When the gas-phase dissociation CH2Ph⁻ → C7H6⁻ (SMILES [CH]c1ccccc1) + H (parent molecule: benzyl radical) is calculated with ωB97M-V//ωB97X-D3(BJ) (remark: not checked against measurements), the energy change on dissociation at 0 K is 4.39 eV.
We ran r²SCAN+rVV10 on one Hf atom on a defect-free, freestanding hexagonal SiO2 bilayer (adsorption site, 84-atom periodic sheet) and found that its HOMO energy referenced to vacuum at the atom-bearing face is -5.34 eV and its E_LUMO vs. vacuum level on the side with the atom is -4.31 eV.